formula & theory & remark & thermochemical onset at 0 K [eV] \\
\hline
the gas-phase dissociative ionization e⁻ + AlF3(SMe2) → AlF3⁺ + Me2S + 2 e⁻ & CCSD(T)//ωB97X-D3(BJ) & not checked against measurements & 15.82 \\
O-loss channel forming TeF$_{4}$⁻ in DEA to gaseous TeOF$_{4}$ & PBE0-D3(BJ)//ωB97X-D3(BJ) & not checked against measurements & -0.50 \\
the gas-phase dissociative electron attachment e⁻ + TaCl5(AsH3) → TaCl5⁻ + AsH3 & r²SCAN-D4//ωB97X-D3(BJ) & not checked against measurements & -1.93 \\
electron-induced dipolar dissociation of gaseous SnF$_{4}$ into F⁻ and SnF$_{3}$⁺ & ωB97M-V//ωB97X-D3(BJ) & not checked against measurements & 11.32 \\
gas-phase dissociative ionization e⁻ + SiMe(SH) → SiMe + SH⁺ + 2 e⁻ & ωB97M-V//ωB97X-D3(BJ) & not checked against measurements & 14.24 \\
the gas-phase dissociative electron attachment e⁻ + AuCl(CO) → Au(CO) + Cl⁻ & B2GP-PLYP-D3(BJ)//ωB97X-D3(BJ) & not checked against measurements & 1.12 \\
the gas-phase ion-pair formation e⁻ + TeCl(NCO) → TeCl⁺ + NCO⁻ + e⁻ & ωB97M-V//ωB97X-D3(BJ) & not checked against measurements & 7.83 \\
S-loss channel forming SnS⁻ in DEA to gaseous SnS$_{2}$ & B2GP-PLYP-D3(BJ)//ωB97X-D3(BJ) & not checked against measurements & 1.41 \\
gas-phase dissociative electron attachment e⁻ + SnHMe → SnH⁻ + CH3 & r²SCAN-D4//ωB97X-D3(BJ) & not checked against measurements & 0.79 \\
gas-phase dissociative electron attachment e⁻ + Si(allyl)H3 → Si(allyl)H2⁻ (rearranged) + H & ωB97M-V//ωB97X-D3(BJ) & not checked against measurements & 2.48 \\
the gas-phase dissociative ionization e⁻ + MoCl3(NEtMe) → MoCl3 + NEtMe⁺ (rearranged) + 2 e⁻ & ωB97M-V//ωB97X-D3(BJ) & not checked against measurements & 7.99 \\
gas-phase dissociative ionization e⁻ + GaCl2(OiPr) → GaCl(OiPr) + Cl⁺ + 2 e⁻ & r²SCAN-D4//ωB97X-D3(BJ) & not checked against measurements & 17.17 \\